First-principles data

* C4H13Cl2N5O2 (C2/c): r²SCAN+SOC valence-band spin-splitting energy 0.00 meV, α (VB spin splitting) 0.00 eV Å, conduction-band spin splitting 0.00 meV, conduction-band spin-splitting coefficient α 0.00 eV Å
* cesium mercury indium bromide CsHg2InBr4 (P1, No. 1): r²SCAN+SOC valence-band spin-splitting energy 0.00 meV, α (VB spin splitting) 0.06 eV Å, conduction-band spin splitting 29 meV